Calculated properties

[DFT (r2SCAN)] ordered Ti0.2Hf0.8 (R-3m, #166), fixed TiTa4 cell: density of states within about 0.2 eV of the Fermi level = 1.501 states/eV per atom, Drude plasma energy (mean over directions) = 5.822 eV, Drude plasma energy (in the basal plane) = 5.785 eV, Drude plasma energy (along c) = 5.895 eV, resistivity times mean free path, ρλ (mean over directions) = 5.876 10⁻¹⁶ Ω m², resistivity times mean free path, ρλ (in the basal plane) = 5.960 10⁻¹⁶ Ω m²
[HISS] Ta2Li2SeS3 (P3m1, #156), -0.75% uniaxial deformation along [1-100]: calculated smallest direct gap = 1.849 eV
[DFT (r2SCAN)] Pd4Ge (Cmmm, #65): density = 10.47 g/cm³, mean distance to the nearest neighbour = 2.477 Å, lattice constant a = 4.032 Å, lattice constant b = 9.985 Å, lattice constant c = 3.925 Å, mean distance from the Ge site to its 8 nearest neighbours = 2.480 Å
[rVV10] NaSnCl3 (Cmc21): formation energy = -1.50 eV per atom
[DFT (PBEsol)] CdMgSeTe (I2_12_12_1, #24): bulk modulus = 44 GPa
[MACE-MPA-0 (machine-learned potential)] W2YB6 (P6/mmm, #191) (remark: without LO-TO splitting): highest zone-center phonon frequency = 897 cm⁻¹
[PBEsol+D3(BJ)] In6TeS5 (Cm, #8): volume = 26.7 Å³ per atom
[DFT (r2SCAN)] InGaAsSb (P3m1, #156), (11-20)-plane biaxial strain: +1.5%, cell clamped out of plane (remark: without LO-TO splitting): highest zone-center phonon frequency = 244 cm⁻¹
[r²SCAN+rVV10] CsRbAuSb (P21/m), on the lattice of CsRbAgSb: calculated smallest direct gap = 1.191 eV
[AM05] Sc2N (P-3m1): density of states within about 0.2 eV of the Fermi level = 0.955 states/eV per atom, mean Fermi velocity = 2.446 10⁵ m/s, shear modulus (Hill average) = 31.70 GPa, Young's modulus (Hill average) = 86.02 GPa, elastic constant C11 = 234.0 GPa, elastic constant C12 = 64.85 GPa
[hybrid DFT (HSE06)] Ca3BPO3 (P63/mmc): calculated band gap = 3.30 eV
[hybrid DFT (HSE06)] Sr3NF3 (P2_1/m, #11), fixed Ba3NF3 cell: calculated smallest direct gap = 2.529 eV
[rMS-RPBEl] Sn2Ag2Sr3P4 (P-3m1, #164), fixed Sr3Ag2Zn2P4 cell: density of states within about 0.4 eV of the Fermi level = 0.180 states/eV per atom
[WC] AgCd2Y3 (P4/mmm, #123): density of states within about 0.2 eV of the Fermi level = 0.962 states/eV per atom
[PET-OMAD-S (machine-learned potential)] ordered InP0.8As0.2 (Imm2, #44): shear modulus (Hill average) = 30.34 GPa, Young's modulus (Hill average) = 78.38 GPa, Poisson's ratio (Hill average) = 0.292, Vickers hardness (empirical estimate) = 4.582 GPa, longitudinal speed of sound in a polycrystal = 4.566 km/s, transverse speed of sound in a polycrystal = 2.477 km/s
[DFT (PBEsol)] InAgCl3Br (P1, #1): bulk modulus = 4 GPa
[DFT (r2SCAN)] CdZn5Te6 (P31m, #157): lowest optical phonon at the zone centre (negative if imaginary) = 39.31 cm⁻¹, mean electronic relative permittivity = 7.622, long-wavelength refractive index (mean over directions) = 2.761
[PET-OMat-S (machine-learned potential)] NiCuAl2 (R3m) (remark: without LO-TO splitting): highest zone-center phonon frequency = 371 cm⁻¹
[SOGGA11] Al2RuCa (P4/mmm, #123): density of states within about 0.2 eV of the Fermi level = 0.349 states/eV per atom, mean Fermi velocity = 4.685 10⁵ m/s, shear modulus (Hill average) = 52.59 GPa, Young's modulus (Hill average) = 126.8 GPa, elastic constant C11 = 163.4 GPa, elastic constant C12 = 41.52 GPa
[TPSSh] orthorhombic CuGeO3, -1% uniaxial deformation along [010] (remark: not the ground state): net magnetic moment = 0.20 μB per atom
[PET-OMAD-S (machine-learned potential)] MoCa2O5 (C2, #5), at 6 GPa (remark: without LO-TO splitting): highest zone-center phonon frequency = 806 cm⁻¹
[DFT (PBEsol)] MgTi2Au3 (P4/mmm): lowest optical phonon at the zone centre (negative if imaginary) = 58.11 cm⁻¹
[r²SCAN+D4] MgHg2Zn3S6 (P3m1), at 2 GPa: volume = 21.3 Å³ per atom
[AM05] 3C-SiC, (110) plane strained biaxially by +1.5%: energy relative to the unstrained cell = 7.871 meV/atom, mean in-plane stress, positive in tension = 8.031 GPa
[DFT (r2SCAN)] Co3Si (P6_3/mmc, #194), +2.4% strain along the [0001] axis, no transverse cell relaxation: lowest optical phonon at the zone centre (negative if imaginary) = 52.66 cm⁻¹
[HSEsol] ZnNaCs2F6 (Fm-3m, #225), at 4 GPa (remark: doubtful: the average over energy may be far from the value at the Fermi level itself, and can even change the other way): density of states within about 0.2 eV of the Fermi level = 0.810 states/eV per atom
[r²SCAN+D3(BJ)-ATM] Pt2CdZnMg2O8 (Imm2, #44) (remark: doubtful: it includes the strain energy of another functional's geometry): energy of mixing from MgZnPtO4 and MgCdPtO4 in the Imma structure = 12.85 meV/atom
[r²SCAN+rVV10] IrSr2H5 (I4mm, #107) (remark: doubtful: it includes the strain energy of another functional's geometry): formation energy = -0.71 eV per atom
[DFT (r2SCAN)] KClF2 (R-3m): mean electron effective mass = 1.35 electron masses
[mBEEF] Cu2SrP4 (I4/mmm, #139) (remark: doubtful: it includes the strain energy of another functional's geometry): formation energy = -0.39 eV per atom
[N12] La2AsS (P4/mmm, #123): bulk modulus = 75 GPa
[DFT (r2SCAN)] Co5Rh (P4/mmm, #123): density = 9.588 g/cm³, mean distance to the nearest neighbour = 2.487 Å, lattice constant a = 2.565 Å, lattice constant c = 10.47 Å, mean distance from the Co site to its 12 nearest neighbours = 2.521 Å